crystal, symmetry, case, theory, result
PbSn, Pm-3m, -, LDA, density of states within about 0.2 eV of the Fermi level 0.598 states/eV per atom; mean Fermi velocity 12.99 10⁵ m/s
NbWTi2O8, Pm, +1.2% biaxial strain in the (100) plane, PET-OMat-S (machine-learned potential), "energy relative to the unstrained cell 2.387 meV/atom; mean in-plane stress, positive in tension 2.623 GPa"
PbGe3Se3Te, P4/mmm, -, PBEsol, volume 24.6 Å³/atom
GeSiN2O, Cc, [010] axis strained uniaxially by -2%, PBEsol, lowest optical phonon at the zone centre (negative if imaginary) 166.0 cm⁻¹; mean electronic relative permittivity 3.734; long-wavelength refractive index (mean over directions) 1.932